a-SiO2, surface OH number density = 4.1 per nm², etch step (*O)SiF3 + HF(g) + H2O(g) → *OH + H2O(g) + SiF4(g) (HF breaking the last Si-O back bond, with H2O as the proton's relay; once the site has reacted with 2 HF), site with one Si atom initially bonded to three F (1.57, 1.57, 1.57 Å) and one O (1.59 Å), 1.45 nm² surface cell | ωB97M-V//r2SCAN+rVV10 with a CCSD(T) cluster correction (remark: not checked against measurements; one patch of a glass that a learned potential made; one site of one small amorphous model; the surface is metastable, as it has a lower form) | coadsorption energy of the two molecules before reaction (negative = bound): -1.30 eV | energy change of reaction, separated reactants to products after desorption: -0.03 eV | reaction energy before product desorption, relative to the separated reactants: -0.94 eV | desorption energy of the two gaseous products together: 0.91 eV